Formula  Functional  Remark  Result
P6/mmm LaCu2(10-10) on I4/mmm WSi2(001), fit 3  r2SCAN+rVV10  -  ideal work of separation 3.39 J m⁻²; shortest distance across the interface 2.17 Å; interfacial contact potential -0.816 eV
MoTeSe/InSe van der Waals heterostructure  r2SCAN+rVV10  -  E_bind 14.4 meV/Å²; interfacial distance 3.49 Å; interfacial dipole step ΔV -0.00232 eV
Ga(010)–LaAlO3(11−20) (rhombohedral perovskite type) interface  r2SCAN+rVV10  this method failed a lab check: a work of adhesion's change between two substrates  ideal work of separation 1.15 J m⁻²; work of adhesion (capped at twice the metal surface energy) 1.15 J m⁻²; contact angle θ 97.4 °
AgCoO2(0001) on a FeP2(001) substrate  r2SCAN+rVV10 with HSE06 band edges  -  VBM of AgCoO2 relative to FeP2 -0.482 eV; CBM of AgCoO2 relative to FeP2 0.698 eV